Calculated properties

Within DFT (r2SCAN), Ga₄Pt₂MgSc (space group Amm2) is found to have an atomic volume of 16.9 Å3/atom.